Task: estimate the rev-vdW-DF2 result for an ordered monolayer of the thiol C11H25NS (R-SH → RS* + H*, R = 11-aminoundecyl, H* on a surface anion) on unpassivated (110) face of rutile-structured TiO2 (grafting density 2.61 molecules/nm², 1 per simulation cell) (remark: sensitive to the slab's thickness).
Answer: number of tail bonds in the gauche conformation 0 per cell, mean number of surface anchoring bonds 1 per molecule and distance from the adsorbed molecule's S to the surface Ti it is bonded to 2.41 Å

Q: What does rev-vdW-DF2 give for an ordered monolayer of the carboxylic acid C12H25NO2 (R-COOH → RCOO* + ½ H2, R = 11-aminoundecyl) on pristine (110) facet of W (grafting density 4.72 molecules/nm², 1 per simulation cell) (remark: a carboxylate has bent over, and binds through its carbon too)?
A: The number of tail bonds in the gauche conformation is 0 per cell, the mean number of surface anchoring bonds is 6 per molecule, the mean molecule–substrate oxygen–tungsten bond distance is 2.18 Å and the mean molecule–substrate carbon–tungsten bond distance is 2.47 Å.